formula; symmetry; theory; result
Zn2In3Ga4; C2/m; r2SCAN meta-GGA; "σ_abs/V for a small spherical nanoparticle in water at λ = 400–700 nm 4.6 μm²/μm³; σ_abs/V for a small spherical nanoparticle in water at λ = 700–1350 nm 1.2 μm²/μm³"
MnPa6Cl15; Fmm2; r2SCAN+U+rVV10; cell volume per atom 29.2 Å³/atom
Co2Ni3Rh2; C2/m; r2SCAN meta-GGA; net magnetic moment μ 1.14 μB per atom
Sc6WSb2; P-62m; r2SCAN meta-GGA; "number of electrons in occupied 5p states per Sb atom 4.1; barycentre of the filled part of the Sb 5p band referenced to the Fermi energy -3.18 eV"
Mg3Pd12Sb; P4/mmm; r2SCAN meta-GGA; "ε2^inter(3 eV) 11; ε2^inter(5 eV) 5.2"
Ba2Pd5Cu5; Pmmm; r2SCAN meta-GGA; "σ_abs/V for a small spherical nanoparticle in water at λ = 400–700 nm 18 μm²/μm³; σ_abs/V for a small spherical nanoparticle in water at λ = 700–1350 nm 6.3 μm²/μm³"
ScRuIrSi2; I-4m2; r2SCAN meta-GGA; "number of electrons in occupied 3d states per Sc atom 1.7; barycentre of the filled part of the Sc 3d band referenced to the Fermi energy -2.25 eV; number of electrons in occupied 4d states per Ru atom 7.6; barycentre of the filled part of the Ru 4d band referenced to the Fermi energy -2.75 eV; number of electrons in occupied 5d states per Ir atom 8.1; barycentre of the filled part of the Ir 5d band referenced to the Fermi energy -3.66 eV"
Cu2ScS3; C2/m; r2SCAN meta-GGA; "number of electrons in occupied 3d states per Cu atom 9.6; barycentre of the filled part of the Cu 3d band referenced to the Fermi energy -2.35 eV; number of electrons in occupied 3d states per Sc atom 1.7; number of electrons in occupied 3p states per S atom 4.8; barycentre of the filled part of the S 3p band referenced to the Fermi energy -3.18 eV"
CuPdScO4; Imma; r2SCAN meta-GGA; "shortest Cu–O bond length 2.00 Å; shortest Pd–O bond length 2.06 Å; shortest Sc–O bond length 2.09 Å"
ScNb6Sn5; R-3m; r2SCAN meta-GGA; calculated band-gap energy 0.00 eV
LiSrRu2O8; C2/m; r2SCAN meta-GGA; "average Bader charge of Li 0.92 e; average Bader charge of Sr 1.70 e; average Bader charge of Ru 2.20 e; average Bader charge of O -0.88 e"
Pd9PtCu2; P4/mmm; r2SCAN meta-GGA; platinum site moment 0.27 Bohr magnetons